DFT results

DFT (r2SCAN) predicts that the (100) YPt5Al2 surface (I4/mmm, tetragonal) (8.1 Å thick film) has a surface energy of 1.8 J/m².
DFT (r2SCAN) gives TaNbAu4 (Cmmm, orthorhombic) a lattice constant a of 4.653 Å, a lattice constant b of 8.062 Å, a lattice constant c of 2.744 Å, a density of 17.13 g/cm³, a mean distance to the nearest neighbour of 2.706 Å and a mean distance from Nb to its 14 nearest neighbours of 2.979 Å.
DFT (r2SCAN) gives W_Ti (4-fold site) in ZrTi2NiSi4 (Pm, monoclinic) (doped with 25% tungsten) a density of states within about 0.4 eV of the Fermi level of 0.482 states/eV per atom.
hybrid DFT (HSE06) gives the (110) CaYIr surface (F-43m, cubic) (11.9 Å thick film) a work function of 3.1 eV.
optPBE-vdW gives Pd_Ni in Ni3In (Pm-3m, cubic) (1 in every 24 substituted) a density of states within about 0.4 eV of the Fermi level of 1.127 states/eV per atom, a spin polarisation near the Fermi level of -25.29 %, a net spin moment of the cell of 5.126 μB and a largest spin moment on one atom of 0.255 μB.
revTPSS predicts that ZrRuIrAl (F-43m) (remark: doubtful: it includes the strain energy of another functional's geometry) has an energy of formation of -0.9 eV per atom.
DFT (r2SCAN) predicts that Sn5Si3Ge2 (Cm, monoclinic) has a mean distance from Ge to its 4 nearest neighbours of 2.544 Å and a mean distance from Si to its 4 nearest neighbours of 2.550 Å.
DFT (r2SCAN) gives Sc6RuCo (I4/mmm, tetragonal) a density of states within about 0.2 eV of the Fermi level of 0.642 states/eV per atom, a spin polarisation near the Fermi level of 61.91 % and a largest spin moment on one atom of 1.345 μB.
r2SCAN+rVV10 gives Cd substituting for Cr in Na3CrH6 (R-3) (1 in 7) a substitution energy of 3.6 eV.
DFT (r2SCAN) gives Fe_Co (13-fold site) in Ti3Co2 (P4/mmm, tetragonal) (1 in every 16 substituted) (remark: doubtful) a substitution energy of 0.4 eV.
r2SCAN+D3(BJ)-ATM gives KAuS3 (C2/c) a volume of 26 Å³ per atom.
MACE-MPA-0 (machine-learned potential) predicts that RhAsTe (P21/c) has a bulk modulus of 111 GPa.